| crystal | case | theory | remark | (+2/+1) charge transition level above the VBM of monoclinic HfO2 [eV] | (+1/0) charge transition level above the VBM of monoclinic HfO2 [eV] |
|---|---|---|---|---|---|
| an O vacancy near the interface of monoclinic HfO2(001) on amorphous SiO2 | 0.7 Å into the monoclinic HfO2 from interface 1, at a site bonded to 2 Hf | TASK | one site in one model; the same calculation in HSE06 missed its lab check | 3.54 | 4.19 |